Calculated properties

ordered Ta<sub>2</sub>V<sub>3</sub>Ge<sub>0.5</sub>Si<sub>0.5</sub> (P-3m1, no. 164) by SCAN (remark: doubtful: it includes the strain energy of another functional's geometry) → energy of formation -0.30 eV/atom